First-principles data

Crystal & Symmetry & Method & Enthalpy of mixing ΔH$_{mix}$ from the Cm end members Ga$_2$S$_3$ and Ga$_2$Se$_3$ [meV per atom] \\
\hline
Ga$_2$SSe$_2$ & Cm & LDA & 7.550 \\